Simulation summary

Compound; Space group; Functional; Shear modulus [GPa]; Young's modulus of elasticity [GPa]
Bi2OS2; P4/nmm, #129; r²SCAN+D4; 29; 76